Calculated properties

We ran PET-OMAD-S (machine-learned potential) on an ultrathin sheet of MoReS6Se2W2 and found that its mixing energy relative to isostructural WMoS3Se and WReS3Se sheets is -15.35 meV atom⁻¹.